Calculated properties

Crystal; Space group; Case; Functional; Remark; Result
HfMoN₂; P3; neutral molybdenum antisite on the hafnium site (Mo_Hf) (6-fold site), 36 atoms per supercell; vdW-DF; -; density of states within about 0.4 eV of the Fermi level 0.320 states/eV per atom
TiCrC2; R-3m; N substituting for C, 1 in 14; GGA-PBE; doubtful; "density of states within about 0.4 eV of the Fermi level 0.520 states/eV per atom; spin polarisation near the Fermi level -0.35 %; largest spin moment on one atom 1.199 μB"